{"compound": "La3AlS6", "space_group": "P3m1", "method": "r2SCAN", "directionally averaged hole effective mass (harmonic mean) [m₀]": 0.567}
{"compound": "Ba4Te3O", "space_group": "Pm-3m", "method": "PET-MAD-S 1.6+D3(BJ) (machine-learned potential)", "bulk modulus [GPa]": 35}